According to r²SCAN+U, palladium chromium titanium oxide (PdCrTiO6) (P4_2nm, no. 102) has a largest local moment of 1.77 μB, a μ0M of 0.25 T and a magnetic energy difference ΔE = E_other − EFM (lowest-energy other order) of 2 meV per magnetic atom.
At the r²SCAN+U level, BaCoF6 (R-3m) shows a largest local moment of 0.90 μB, a μ0M of 0.00 T and a magnetic energy difference ΔE = E_other − EFM (lowest-energy other order) of -1 meV per magnetic atom.
At the r2SCAN level, intermetallic NbFe (R-3m, no. 166) shows a largest local moment of 2.73 μB, a μ0M of 0.00 T, a magnitude of the spin polarization at the Fermi level of 0.00 % and a magnetic energy difference ΔE = E_other − EFM (lowest-energy other order) of -39 meV per magnetic atom.
At the r2SCAN level, TiPdAu2 (Pmmn) shows a largest local moment of 0.37 μB, a μ0M of 0.00 T, a magnitude of the spin polarization at the Fermi level of 0.00 % and a magnetic energy difference ΔE = E_other − EFM (lowest-energy other order) of -6 meV per magnetic atom.